Calculated properties

a-In-Ga-O (cation ratio In:Ga = 1:5), Ga atom (bonded to 4 O; 3.25 Å from the defect) at an O vacancy holding one H (charge -1; as H on metal; the missing O was bonded to 1 In and 2 Ga; nearest metals Ga at 1.7 Å, In at 1.8 Å, Ga at 2.2 Å, Ga at 3.2 Å and Ga at 3.3 Å)
functional: r2SCAN
remark: such values missed their lab check; a learned potential made the glass; metals trap two of the electrons, and in HSE06 such forms are almost never as stable as charge +1
quadrupole coupling C_Q of ⁷¹Ga: 11.8 MHz
field-gradient asymmetry η: 0.45

amorphous Ga-Zn oxide (Ga:Zn = 2:1), Ga atom (bonded to 4 O; 3.88 Å from the defect) at interstitial H (charge +1; as a hydroxyl; nearest metals Ga at 2.3 Å, Ga at 2.6 Å, Ga at 2.7 Å, Ga at 3.1 Å and Ga at 3.3 Å)
functional: r2SCAN
remark: such values missed their lab check; a learned potential made the glass; includes a lasting rearrangement of the glass
quadrupole coupling C_Q of ⁷¹Ga: 11.1 MHz
field-gradient asymmetry η: 0.61